Sr2ZnAl2 [Immm] was studied in r²SCAN, where its plasma frequency equals 3.73 eV, its rms Fermi velocity equals 5.47 ×10⁵ m/s, its resistivity times mean free path equals 20.6 ×10⁻¹⁶ Ω m², its lowest plasma frequency equals 2.11 eV, its highest plasma frequency equals 4.32 eV and its resistivity times mean free path along best axis equals 15.8 ×10⁻¹⁶ Ω m².

Within r²SCAN, VCoRu2 [P4/mmm] is found to have a plasma frequency of 5.46 eV, a rms Fermi velocity of 3.94 ×10⁵ m/s, a resistivity times mean free path of 7.13 ×10⁻¹⁶ Ω m², a lowest plasma frequency of 5.29 eV, a highest plasma frequency of 5.78 eV and a resistivity times mean free path along best axis of 6.17 ×10⁻¹⁶ Ω m².

Within r²SCAN, SrScPt2 [R-3m] is found to have a plasma frequency of 3.53 eV, a rms Fermi velocity of 4.74 ×10⁵ m/s, a resistivity times mean free path of 20.2 ×10⁻¹⁶ Ω m², a lowest plasma frequency of 3.39 eV, a highest plasma frequency of 3.79 eV and a resistivity times mean free path along best axis of 17.4 ×10⁻¹⁶ Ω m².

Within r²SCAN, YPd7Au4 [P-1] is found to have a plasma frequency of 4.53 eV, a rms Fermi velocity of 6.49 ×10⁵ m/s, a resistivity times mean free path of 16.4 ×10⁻¹⁶ Ω m², a lowest plasma frequency of 3.70 eV, a highest plasma frequency of 5.26 eV and a resistivity times mean free path along best axis of 12.6 ×10⁻¹⁶ Ω m².